Computed values

With rev-vdW-DF2, we obtain for MoO2Br adsorbed on Mo(110) precovered with 10.7 O per nm² (1.12 nm² cell) (remark: the layer rearranges into a higher form than its reference, and a lower one may exist; the layer has a lower arrangement that the search missed) a q_ads (Bader) of -1.35 e, an adsorption-induced work function change of -0.23 eV and an ω_max of the adsorbate (harmonic) of 558 1/cm. With rev-vdW-DF2, we obtain for atomic I on MeCp-precovered (1.9 nm⁻²) Ru(0001) (surface cell area 1.59 nm²) a q_ads (Bader) of -0.23 e, an adsorption-induced work function change of -0.04 eV and an ω_max of the adsorbate (harmonic) of 120 1/cm. With rev-vdW-DF2, we obtain for CHOH(ads) on Ir(111) (1.9 CH3C5H4/nm² preadsorbed) (surface cell area 1.61 nm²) a q_ads (Bader) of 0.04 e, an adsorption-induced work function change of -0.10 eV and an ω_max of the adsorbate (harmonic) of 3059 1/cm.